Simulation summary

Within HSE06, an O vacancy near the interface of nitrided SiO2 on 4H-SiC(11-20) (4.6 Å into the amorphous SiO2 from interface 1, at a site bonded to 2 Si) (remark: one site in one model; a metastable level; this method missed its lab check) is found to have a transition level above valence band of 4H-SiC (+2/+1) of 1.21 eV, a transition level below conduction band of 4H-SiC (+2/+1) of 1.93 eV, a transition level above valence band of amorphous SiO2 (+2/+1) of 3.76 eV and a transition level below conduction band of amorphous SiO2 (+2/+1) of 3.71 eV.